Computed values

- UPt2 in Cmcm: rVV10 density of states within about 0.2 eV of the Fermi level 1.913 states/eV per atom, spin polarisation near the Fermi level 59.48 %, largest spin moment on one atom 1.192 μB
- Cu2Sc2Se2TeS in P1, on the lattice of Cu2Al2Se2TeS: r2SCAN meta-GGA mean distance to the nearest neighbour 2.329 Å, mean distance from the Sc site to its 4 nearest neighbours 2.547 Å
- hexagonal Au3YbB2 in P6/mmm, No. 191: SG4 density of states within about 0.2 eV of the Fermi level 0.412 states/eV per atom
- trigonal Ti3SbO2 in P-3m1, No. 164: r2SCAN meta-GGA energy of formation -1.69 eV/atom
- MgAg5Zn2 in I4/mmm: r2SCAN meta-GGA (remark: doubtful: the k-mesh, or the interpolation on it, may be too coarse) density of states within about 0.2 eV of the Fermi level 0.286 states/eV per atom
- cubic Al2Ni in Fm-3m, No. 225, on the lattice of NiSi2: DFT-LDA (remark: without LO-TO splitting) top optical phonon 383 cm-1
- tetragonal Al2AuLiSe4 in I-42m, No. 121: HSE03 theoretical band gap 2.00 eV
- Al2S3 in I41md, on the lattice of Al2Se3: HSE06 hybrid DFT theoretical smallest direct gap 4.073 eV, shear modulus (Hill average) 20.21 GPa, Young's modulus (Hill average) 46.22 GPa, elastic constant C11 64.99 GPa, elastic constant C12 0.67 GPa, elastic constant C13 4.79 GPa; vs experimental value: unstrained Al2S3 (P61): band gap 4.1 eV